Calculated properties

Within r²SCAN, a lead atom occupying an aluminum lattice site in B3 aluminum arsenide (1 in every 27 substituted) is found to have an a-axis length of 5.707 Å, an average distance from the dopant site to its 4 nearest neighbors of 2.734 Å and a volume change per atom of 1.529 %.
A niobium atom occupying a titanium lattice site in Tb-Ti-Ga compound TbTi2Ga4 in I4/mmm (1 in every 8 substituted) was studied in GGA-PBEsol, where its a-axis length equals 6.678 Å, its c lattice constant equals 5.389 Å, its average distance from the dopant site to its 10 nearest neighbors equals 2.759 Å and its volume change per atom equals 0.307 %.
Within GGA-PBEsol, Ga substituting for Pt in CrPt4PdP in P4/mmm (1 in 16) is found to have an a-axis length of 3.884 Å, a c lattice constant of 6.854 Å, an average distance from the dopant site to its 2 nearest neighbors of 2.568 Å and a volume change per atom of 0.529 %.
H substituting for O in anatase TiO2 in I41/amd (5% H) was studied in r²SCAN, where its a-axis length equals 3.793 Å, its c lattice constant equals 9.513 Å, its average distance from the dopant site to its 3 nearest neighbors equals 2.046 Å and its volume change per atom equals 0.077 %.
Within r²SCAN, a zirconium atom occupying a titanium lattice site in Ti-In compound Ti2In5 in P4/mbm (25% Zr-doped) is found to have an a-axis length of 10.11 Å, a c lattice constant of 3.018 Å, an average distance from the dopant site to its 12 nearest neighbors of 3.088 Å and a volume change per atom of 2.658 %.
A gallium atom occupying a lead lattice site in Sr-Ca-Pb compound SrCaPb in Pnma (1 in every 8 substituted) was studied in r²SCAN, where its a-axis length equals 8.408 Å, its b-axis lattice constant equals 5.226 Å, its c lattice constant equals 9.654 Å, its average distance from the dopant site to its 9 nearest neighbors equals 3.427 Å and its volume change per atom equals -1.048 %.
Within r²SCAN, a bismuth atom occupying an antimony lattice site (site 3 of 3) in In2Al4As3Sb3 in P3m1 (1 in every 12 substituted) is found to have an a-axis length of 4.290 Å, a c lattice constant of 21.09 Å, an average distance from the dopant site to its 4 nearest neighbors of 2.767 Å and a volume change per atom of 0.357 %.
A palladium atom occupying an aluminum lattice site in CsCl-type iron monoaluminide (1 in every 16 substituted) was studied in GGA-PBEsol, where its a-axis length equals 2.851 Å, its average distance from the dopant site to its 8 nearest neighbors equals 2.494 Å and its volume change per atom equals 0.589 %.
Within r²SCAN, PdCuTe4 (palladium copper telluride) in P2/m is found to have an a-axis length of 5.282 Å, a b-axis lattice constant of 4.006 Å and a c lattice constant of 7.133 Å.
A cadmium atom occupying an indium lattice site (site 3 of 3) in In3GaSe4 (indium gallium selenide) in P-1 (1 in every 12 substituted) was studied in rVV10, where its a-axis length equals 4.054 Å, its b-axis lattice constant equals 7.038 Å, its c lattice constant equals 16.92 Å, its average distance from the dopant site to its 4 nearest neighbors equals 2.678 Å and its volume change per atom equals -0.685 %.
A gallium atom occupying an aluminum lattice site in Mn4AlGe (manganese aluminum germanide) in Pmc21 (1 in every 4 substituted) was studied in r²SCAN (remark: doubtful: the cells may differ in a second way, such as a distortion that only some of them made, so their differences needn't come from the stated change), where its a-axis length equals 4.196 Å, its b-axis lattice constant equals 8.013 Å, its c lattice constant equals 5.080 Å and its volume change per atom equals 2.193 %.
Pt substituting for Ir in La3IrO7 in Cmcm (1 in 4) was studied in r²SCAN, where its a-axis length equals 11.26 Å, its b-axis lattice constant equals 7.463 Å, its c lattice constant equals 7.607 Å, its average distance from the dopant site to its 6 nearest neighbors equals 2.046 Å and its volume change per atom equals 0.120 %.